First-principles data

formula & space group & method & result \\
\hline
Nb2MoN3 & P-6m2, no. 187 & DFT (PBEsol) & DOS within ~0.2 eV of E_F 0.374 states/eV per atom; isotropically averaged Drude plasma energy 3.990 eV; in-plane Drude plasma frequency 4.347 eV; unscreened plasma frequency along c 3.156 eV; mean ρ_0 × λ over crystal directions 12.30 10⁻¹⁶ Ω m²; in-plane ρ_0 × λ (⊥ c) 10.90 10⁻¹⁶ Ω m² \\
ordered W0.5Mo0.5Ge0.5Si0.5 & Pmm2, no. 25 & DFT (PBE) & DOS within ~0.2 eV of E_F 0.367 states/eV per atom; average Fermi velocity 4.191 10⁵ m/s \\